First-principles data

When monoclinic Fe2 Sb3 Se1 [Pm, monoclinic] is calculated with r2SCAN, the electrons per atom (filled shells, Fe 3d) is 6.9, the band centre from the Fermi level (filled shells, Fe 3d) is -2.09 eV, the electrons per atom (filled shells, Sb 5s) is 1.7, the band centre from the Fermi level (filled shells, Sb 5s) is -9.40 eV, the electrons per atom (filled shells, Sb 5p) is 3.3 and the band centre from the Fermi level (filled shells, Sb 5p) is -3.22 eV.
When tetragonal Ca-Cu-Zn compound CaCu<sub>8</sub>Zn<sub>4</sub> [I4/mmm, tetragonal] is calculated with r2SCAN, the electrons per atom (filled shells, Cu 3d) is 9.8, the band centre from the Fermi level (filled shells, Cu 3d) is -3.08 eV, the electrons per atom (filled shells, Zn 3d) is 10 and the band centre from the Fermi level (filled shells, Zn 3d) is -7.72 eV.
When cubic Fr<sub>2</sub>TlInCl<sub>6</sub> (francium thallium indium chloride) [Fm-3m, cubic] is calculated with r2SCAN+rVV10, the electrons per atom (filled shells, Tl 6s) is 1.9, the band centre from the valence band top (filled shells, Tl 6s) is -3.07 eV, the electrons per atom (filled shells, Tl 6p) is 0.9, the electrons per atom (filled shells, In 5s) is 0.8, the band centre from the valence band top (filled shells, In 5s) is -7.03 eV and the electrons per atom (filled shells, In 5p) is 1.5.
We ran r2SCAN on tetragonal Ti-Mo-Zn compound Ti<sub>2</sub>MoZn [P4/mmm, tetragonal] and found that its electrons per atom (filled shells, Ti 3d) is 3.0, its band centre from the Fermi level (filled shells, Ti 3d) is -1.44 eV, its electrons per atom (filled shells, Mo 4d) is 5.6, its band centre from the Fermi level (filled shells, Mo 4d) is -1.77 eV, its electrons per atom (filled shells, Zn 3d) is 9.9 and its band centre from the Fermi level (filled shells, Zn 3d) is -7.13 eV.
We ran r2SCAN on rhombohedral Cu<sub>2</sub>CdSn<sub>3</sub>S<sub>8</sub> (copper cadmium tin sulfide) [R-3m, rhombohedral] and found that its electrons per atom (filled shells, Cu 3d) is 9.7, its band centre from the valence band top (filled shells, Cu 3d) is -1.52 eV, its electrons per atom (filled shells, Cd 4d) is 10, its band centre from the valence band top (filled shells, Cd 4d) is -8.19 eV, its electrons per atom (filled shells, Sn 5s) is 1.2 and its band centre from the valence band top (filled shells, Sn 5s) is -8.13 eV.
We ran r2SCAN+rVV10 on monoclinic Bi1 La4 P1 Sb2 [P2/m, monoclinic] and found that its electrons per atom (filled shells, La 5d) is 1.9, its electrons per atom (filled shells, La 4f) is 0.2, its band centre from the Fermi level (filled shells, La 4f) is -1.19 eV, its electrons per atom (filled shells, Bi 6s) is 1.5, its band centre from the Fermi level (filled shells, Bi 6s) is -10.19 eV and its electrons per atom (filled shells, Bi 6p) is 3.7.
We ran r2SCAN+rVV10 on Na2AgPaBr8 [P2/m] and found that its electrons per atom (filled shells, Ag 4d) is 9.9, its band centre from the valence band top (filled shells, Ag 4d) is -2.11 eV, its electrons per atom (filled shells, Pa 6d) is 2.6, its electrons per atom (filled shells, Pa 5f) is 1.6, its band centre from the valence band top (filled shells, Pa 5f) is -2.44 eV and its electrons per atom (filled shells, Br 4p) is 5.3.
We ran r2SCAN on Pd3Au2Sn2 [C2/m] and found that its electrons per atom (filled shells, Pd 4d) is 9.4, its band centre from the Fermi level (filled shells, Pd 4d) is -3.06 eV, its electrons per atom (filled shells, Au 5d) is 9.7, its band centre from the Fermi level (filled shells, Au 5d) is -4.71 eV, its electrons per atom (filled shells, Sn 5s) is 1.5 and its band centre from the Fermi level (filled shells, Sn 5s) is -7.83 eV.
When tetragonal LaPd<sub>2</sub>P<sub>2</sub> (lanthanum palladium phosphide) [I4/mmm, tetragonal] is calculated with r2SCAN, the electrons per atom (filled shells, P 3p) is 3.5 and the band centre from the Fermi level (filled shells, P 3p) is -4.52 eV.
When tetragonal Y<sub>2</sub>Pt<sub>4</sub>CuSi<sub>3</sub> (yttrium platinum copper silicide) [P-4m2, tetragonal] is calculated with r2SCAN, the electrons per atom (filled shells, Y 4d) is 2.1, the band centre from the Fermi level (filled shells, Y 4d) is -2.96 eV, the electrons per atom (filled shells, Pt 5d) is 9.0, the band centre from the Fermi level (filled shells, Pt 5d) is -4.34 eV, the electrons per atom (filled shells, Cu 3d) is 9.7 and the band centre from the Fermi level (filled shells, Cu 3d) is -2.99 eV.
We ran r2SCAN on orthorhombic Sr-Pd-Pt-Sn compound Sr<sub>2</sub>PdPtSn<sub>4</sub> [Amm2, orthorhombic] and found that its electrons per atom (filled shells, Sn 5p) is 3.0 and its band centre from the Fermi level (filled shells, Sn 5p) is -2.92 eV.
We ran r2SCAN on monoclinic CoPt<sub>3</sub>Ge<sub>4</sub> (cobalt platinum germanide) [Pm, monoclinic] and found that its electrons per atom (filled shells, Ge 4p) is 2.7 and its band centre from the Fermi level (filled shells, Ge 4p) is -4.48 eV.